Computed values

Task: estimate the r2SCAN+rVV10 result for a regular Al-O bond near the interface of Al2O3 on As-terminated In0.5Ga0.5As(001) (1.0 Å into the amorphous Al2O3 from interface 1, the upper As-terminated (001) face of In0.5Ga0.5As against Al2O3, total charge 0, reaction: Al-O + HCl → Al-Cl + H-O) (remark: one path at one site in one model; the bonds that change differ from those named; an end point may not be fully relaxed; not checked against measurements).
Answer: energy of the final state with respect to the neutral site plus free HCl -0.27 eV